| Compound | Symmetry | System | Functional | Remark | Result | experiment |
|---|---|---|---|---|---|---|
| half-Heusler NiMnSb | F4̄3m, No. 216 | - | PBE | - | bulk modulus B_0 104 GPa | - |
| rhombohedral strontium nitride fluoride | R3̄m, No. 166 | - | optB88-vdW | - | softest optical mode frequency at q = 0 (negative if unstable) 111.8 cm^-1 | - |
| Pb2ZrSnSe6 | Cm | - | r2SCAN | - | shortest Sn–X distance (X in the first shell) 2.479 Å; largest Sn–ligand distance in the first coordination shell 2.628 Å | - |
| rhombohedral scandium sesquioxide | R3̄c, No. 167 | +2% [0001] uniaxial strain | HSE06 | - | calculated electronic band gap 6.07 eV | unstrained Sc2O3 (Ia-3): band gap = 5.7 eV |
| γ-InSe | R3m | +0.8% uniaxial strain along [11-20] | LDA | doubtful: the gap is so narrow that the bands may be crossed or inverted | calculated lowest direct band-gap energy E_dir 0.085 eV | unstrained InSe (rhombohedral, R3m): smallest direct gap = 1.35 eV |
| tetragonal ordered Sn₀.₁₂₅Ge₀.₁₂₅Si₀.₇₅ | P4̄2m, No. 111 | at 2 gigapascals | r2SCAN | - | average volume per atom 21.6 Å³/atom | - |
| trigonal C1 Sn3 | P3m1, No. 156 | - | LDA | - | average volume per atom 22.8 Å³/atom | - |
| WCrB8 | C2/m | - | WC | - | D(E) averaged from about 0.2 eV below to about 0.2 eV above E_F 0.108 states/eV per atom | - |
| monoclinic ordered SnS₀.₅Se₁.₅ | Pm, No. 6 | - | PBE+D3(BJ) | - | a-axis lattice constant 5.952 Å; length of lattice vector b 3.794 Å; length of lattice vector c 6.562 Å; density 5.675 g/cm^3; average nearest-neighbour interatomic distance 2.663 Å; interaxial angle β in the conventional cell 90.02 ° | - |
| monoclinic Al2 Ga1 In1 N6 Sc2 | C2, No. 5 | ordered C2 structure with 57% unlike-atom pairs | PET-OMat-S (machine-learned potential) | - | average volume per atom 10.5 Å³/atom | - |
| WMoS3Se | P3m1 | +3% biaxial strain in the (0001) plane | PBE+D3(BJ) | - | average volume per atom 18.8 Å³/atom | - |
| rhombohedral O6 Pb1 Sc2 Ti1 | R32, No. 155 | at 6 gigapascals | r2SCAN | - | calculated lowest direct band-gap energy E_dir 2.001 eV | - |
| LaYAl2O6 | Imm2 | - | HSE06 | - | calculated lowest direct band-gap energy E_dir 5.753 eV | - |
| rhombohedral Co3 Ge1 Ru1 Si3 | R3, No. 146 | - | PBEsol | - | a-axis lattice constant 6.348 Å; length of lattice vector c 7.924 Å; density 7.832 g/cm^3; average nearest-neighbour interatomic distance 2.328 Å | - |
| cubic Ag1 Bi1 Br6 Cs1 K1 | F4̄3m, No. 216 | - | GLLB-SC | - | calculated electronic band gap 2.28 eV | - |
| cubic Er4 Ni6 P6 Rh1 | Im3̄m, No. 229 | - | PBE | - | a-axis lattice constant 7.898 Å | - |